Simulation summary

Compound & System & Method & Remark & Result \\
\hline
reaction Al(CH3)2Cl* → Al(CH3)Cl* + CH3* on Al-terminated RuAl(100) precovered with 1.9 tmm per nm² & 1.07 nm² cell, tmm: trimethylenemethane & r²SCAN+rVV10//rev-vdW-DF2 & the same calculation in rev-vdW-DF2 missed its lab check on clean surfaces' barriers; the barrier may be too high, as the path starts above the reactants' lowest state; no saddle, and the path may rise further & energy of the highest point on the proposed path relative to the adsorbed reactant 0.99 eV; maximum energy along the proposed reaction path, relative to the gas-phase reactant -1.02 eV \\
step Al(C$_{2}$H$_{5}$)$_{3}$* → Al(C$_{2}$H$_{5}$)$_{2}$* + C$_{2}$H$_{5}$* on the (110) surface of NiAl, Al/Ni-terminated, precovered with 1.2 iPr-dad per nm² & 1.64 nm² cell, iPr-dad: 1,4-diisopropyl-1,4-diazabutadiene & optB88-vdW//rev-vdW-DF2 & the same calculation in rev-vdW-DF2 missed its lab check on clean surfaces' barriers; no saddle, and the path may rise further & energy of the highest point on the proposed path relative to the adsorbed reactant 0.11 eV; maximum energy along the proposed reaction path, relative to the gas-phase reactant -1.23 eV \\
reaction HfCp(NH)Cl* → Hf(HCl)CpN* on Hf/N-terminated HfN(100) & - & RPBE//rev-vdW-DF2 & probably too high; no saddle, and the path may rise further; a reactant or product has no intact minimum & energy of the highest point on the proposed path relative to the adsorbed reactant 3.73 eV \\
reaction Rh(acac)(cod)* → Rh(cod)* + acac* on Rh(211) precovered with 7.3 CO per nm² & 1.78 nm² cell, acac: acetylacetonate, cod: 1,5-cyclooctadiene & rev-vdW-DF2 & this method missed its lab check on clean surfaces' barriers; no saddle, and the path may rise further & energy of the highest point on the proposed path relative to the adsorbed reactant 0.55 eV; maximum energy along the proposed reaction path, relative to the gas-phase reactant -1.48 eV \\
decomposition of SiHCl* into SiCl* and H* over the Mo/Si-terminated (110) facet of MoSi$_{2}$ in its tetragonal phase & - & optB88-vdW//rev-vdW-DF2 & the same calculation in rev-vdW-DF2 missed its lab check; no saddle was found on the path; the top lies below the separated reactants or products & energy of the highest point on the proposed path relative to the adsorbed reactant 0.04 eV \\
the reaction Si2Cl6* → 2 SiCl3* on Si-terminated NbSi2(10-12) precovered with 13.7 F per nm² & 1.53 nm² cell & rev-vdW-DF2 & this method missed its lab check on clean surfaces' barriers; the surface itself rearranges; the barrier may be too high, as the path starts above the reactants' lowest state; the layer rearranges into a higher form than its reference, and a lower one may exist; may include a further rebuilding of the surface; no saddle, and the path may rise further & energy of the highest point on the proposed path relative to the adsorbed reactant 3.33 eV \\
the reaction Si2H6* → 2 SiH3* on Si-terminated CoSi2(111) precovered with 6.3 CH2CHCH2 per nm² & 1.12 nm² cell & optB88-vdW//rev-vdW-DF2 & the same calculation in rev-vdW-DF2 missed its lab check on clean surfaces' barriers; the surface itself rearranges; the search may have missed a lower arrangement of the layer; no saddle, and the path may rise further & energy of the highest point on the proposed path relative to the adsorbed reactant 2.85 eV; maximum energy along the proposed reaction path, relative to the gas-phase reactant 2.34 eV \\
CF$_{2}$C(O)CHC(CF$_{3}$)O* → CF$_{3}$C(O)CHC(CF)O* + F* step on the (001) face of Al/Cu-terminated η2-CuAl, indexed with b < c < a & - & RPBE//rev-vdW-DF2 & no saddle, as the path falls straight to the products & energy of the highest point on the proposed path relative to the adsorbed reactant 0.14 eV \\